Calculations on a 2D form of ordered GaSe₀.₅S₀.₅ (Pm) (1-layer-thick film) with HSE06+D3(BJ) (remark: doubtful) yield a mh* (harmonic average over directions) of 3.000 m_e.
Calculations on the (100) surface of Au1 Cu1 Si2 Y1 (I4̄m2) (12.1 Å thick film) with HSE06 (remark: doubtful) yield a DOS near EF (about ±0.2 eV) of 0.227 states/eV per atom.
With mTASK, we obtain for VB3 (C2/m) a DOS near EF (about ±0.4 eV) of 0.165 states/eV per atom.
Calculations on the (100) surface of As1 Ca1 K1 (P4/nmm) (7.6 Å thick film) with PBEsol yield an EA of 2.72 eV.
With WC, we obtain for the Hᵢ× defect in Ba1 Cl6 In1 Li1 (P312) (27-site supercell) a M_tot per cell of 1 μB and a maximum site-projected spin moment of 0.458 μB.
With HSE06, we obtain for the V_Te× defect (site 2 of 6) in ordered Cd₀.₅Hg₀.₅Te (P3m1) (36-atom simulation cell, with respect to the elemental phases) (remark: doubtful: it includes the strain energy of another functional's geometry) a formation enthalpy of 3.28 eV.
With r2SCAN+rVV10, we obtain for the V_In× defect (site 3 of 4) in As3 Ga2 In4 P3 (Pm) (24-atom simulation cell, with respect to the elemental phases) (remark: doubtful: it includes the strain energy of another functional's geometry) a formation enthalpy of 3.45 eV.
With MS-B86bl, we obtain for a 2D form of Se10 Ta4 W1 (Cm) (1-layer-thick film) (remark: doubtful: it includes the strain energy of another functional's geometry) an E_f of -0.71 eV/atom.
With r2SCAN, we obtain for the Ti_Sn defect in yuanjiangite (AuSn) (with 12.5% titanium) a DOS near EF (about ±0.4 eV) of 0.490 states/eV per atom.
Calculations on Co6 Ge4 Hf1 (P6̄m2) with PET-OMat-S (machine-learned potential) yield a cell volume per atom of 13.0 Å3/atom.
With r2SCAN, we obtain for the Be_Si defect in cubic CaSiO₃ perovskite (substituted fraction x = 1/7) (remark: doubtful: the moment doesn't fit the electron count, so bands are partly filled on this k-mesh) a M_tot per cell of 1.264 μB and a maximum site-projected spin moment of 0.092 μB.
Calculations on the In_Ga defect in ordered AgGaS₀.₅Se₁.₅ (C2) (substituted fraction x = 1/8) with OFR2 (remark: doubtful: it includes the strain energy of another functional's geometry) yield a ΔE_sub of 0.13 eV.
Calculations on ZrTi3V8 (P3m1) with optPBE-vdW yield a DOS near EF (about ±0.4 eV) of 1.760 states/eV per atom.
With SevenNet-0 (machine-learned potential), we obtain for As4 Ba1 Ga2 Mg1 Sr1 (Cm) a vt (polycrystal) of 1.727 km s⁻¹ and a ΘD (elastic) of 196.1 K.
With TM, we obtain for the Se_Te defect (site 1 of 3) in Sc4 Si1 Te3 (P2/c) (substituted fraction x = 1/12) (remark: doubtful: it includes the strain energy of another functional's geometry) a ΔE_sub of -0.93 eV.
Calculations on NaCl-type InSe with LDA yield a DOS near EF (about ±0.4 eV) of 0.448 states/eV per atom.
Calculations on Ir substituting for Cu in stannite Cu2CdSnSe4 (I-42m) (1 in 8) with r2SCAN (remark: doubtful: the moment doesn't fit the electron count, so bands are partly filled on this k-mesh) yield a calculated occupied-unoccupied gap of 0.000 eV.
Calculations on a neutral vanadium-on-Ta antisite in Al1 Ta1 V1 (Imma) (36-atom simulation cell, with respect to the elemental phases) with MS-B86bl (remark: doubtful: it includes the strain energy of another functional's geometry) yield a formation enthalpy of 0.71 eV.
Calculations on Mo1 P1 (P6₃/mmc) (+1% biaxial strain in the (0001) plane) with PBEsol yield a DOS near EF (about ±0.4 eV) of 0.414 states/eV per atom.
Calculations on Ta3VPd4 (I4mm) with r2SCAN yield a cell volume per atom of 15.9 Å3/atom.
With HSE06, we obtain for the Pd_Pt defect (site 2 of 2) in Al1 Pt2 (Pnma) (with 6.25% palladium) a DOS near EF (about ±0.4 eV) of 0.275 states/eV per atom.
With PBEsol, we obtain for the (10-10) surface of Sc2GeS (R-3m) (4.3 Å film) an E_surf of 1.21 J/m^2.
Calculations on the (112̄0) surface of Fe1 La2 O6 Sn1 (R3̄) (11.6 Å thick film) with r2SCAN (remark: not the ground state) yield a magnetic moment per atom of 0.50 μ_B/atom.
Calculations on Heusler MnRh₂Al with SOGGA yield a DOS near EF (about ±0.4 eV) of 0.572 states/eV per atom, a spin polarization P close to the Fermi level of 79.99 %, a maximum site-projected spin moment of 3.355 μB, a MAE (positive for easy axis) of 0.000 meV/atom, a magnetocrystalline anisotropy energy density (positive for an easy axis) of 0.000 MJ/m³ and an orbital magnetic moment of the most magnetic element of 0.028 μB.